Calculated properties

[r2SCAN with spin-orbit coupling] MgMoN2 (P63/mmc), temperature: 300, doping: 20: conductivity mass with 10²⁰ electrons per cm³ at 300 K = 0.65 mₑ, peak power factor with electrons at 300 K for 10 fs = 21.6 μW/(cm K²), peak power factor with electrons at 300 K for 10 fs along the best axis = 32.5 μW/(cm K²), conductivity mass with 10²⁰ holes per cm³ at 300 K = 0.48 mₑ, peak power factor with holes at 300 K for 10 fs = 3.2 μW/(cm K²), peak power factor with holes at 300 K for 10 fs along the best axis = 4.2 μW/(cm K²)
[r2SCAN with spin-orbit coupling] KZnAs (P63/mmc, #194), temperature: 300, doping: 20: conductivity mass with 10²⁰ electrons per cm³ at 300 K = 0.19 mₑ, peak power factor with electrons at 300 K for 10 fs = 1.6 μW/(cm K²), peak power factor with electrons at 300 K for 10 fs along the best axis = 2.1 μW/(cm K²), conductivity mass with 10²⁰ holes per cm³ at 300 K = 0.48 mₑ, peak power factor with holes at 300 K for 10 fs = 5.2 μW/(cm K²), peak power factor with holes at 300 K for 10 fs along the best axis = 7.8 μW/(cm K²)
[r2SCAN with spin-orbit coupling] ThOs4B4 (P42/n, #86), temperature: 300, doping: 20: conductivity mass with 10²⁰ electrons per cm³ at 300 K = 0.77 mₑ, peak power factor with electrons at 300 K for 10 fs = 13.5 μW/(cm K²), peak power factor with electrons at 300 K for 10 fs along the best axis = 27.9 μW/(cm K²), conductivity mass with 10²⁰ holes per cm³ at 300 K = 0.39 mₑ
[r2SCAN with spin-orbit coupling] chalcopyrite BeSnAs2, temperature: 300, doping: 20: conductivity mass with 10²⁰ electrons per cm³ at 300 K = 0.38 mₑ, peak power factor with electrons at 300 K for 10 fs = 6.7 μW/(cm K²), peak power factor with electrons at 300 K for 10 fs along the best axis = 9.5 μW/(cm K²), conductivity mass with 10²⁰ holes per cm³ at 300 K = 0.41 mₑ, peak power factor with holes at 300 K for 10 fs = 6.3 μW/(cm K²), peak power factor with holes at 300 K for 10 fs along the best axis = 6.6 μW/(cm K²)
[r2SCAN with spin-orbit coupling] HfGeTe3 (Pnma, #62), temperature: 300, doping: 20: conductivity mass with 10²⁰ electrons per cm³ at 300 K = 0.46 mₑ, peak power factor with electrons at 300 K for 10 fs = 13.9 μW/(cm K²), peak power factor with electrons at 300 K for 10 fs along the best axis = 42.0 μW/(cm K²), conductivity mass with 10²⁰ holes per cm³ at 300 K = 0.67 mₑ, peak power factor with holes at 300 K for 10 fs = 9.4 μW/(cm K²), peak power factor with holes at 300 K for 10 fs along the best axis = 28.4 μW/(cm K²)